DFT results

Task: estimate the r2SCAN on r2SCAN+rVV10 geometries result for a surface W atom (bonded to H and 10 W; level with the adsorbate-free surface's top heavy atom; one of 3 alike) beside reacted Zr(NMe2)4 (split into C8H23N4Zr (on W) and H (on W)) on bare W(110) (coverage 0.88 per nm²) (remark: other products may be lower).
Answer: Bader charge of W (ground state) 0.08 e, Bader charge of W (with the core hole, counting its charge) -0.49 e and range of the initial-state W 4f7/2 shifts over the like atoms (highest less lowest) 0.07 eV